DFT results

corundum (aluminium oxide), substitutional Rh on the Al site, charge 0, atom: Al with 6 O at 1.85 to 2.01 Å, 2.6 Å from the defect | PBEsol ΔSCF on r2SCAN geometries (remark: such values missed their lab check, which had only other elements) | Al 2p binding energy shift with respect to the pristine bulk 0.16 eV
wurtzite AlN in P63mc, Sn on Al's site, charge -1, atom: Al with 5 N at 1.95 to 2.04 Å, 4.7 Å from the defect | HSE06 ΔSCF on r2SCAN geometries (remark: such values missed their lab check, which had only other elements) | Al 2p binding energy shift with respect to the pristine bulk -0.73 eV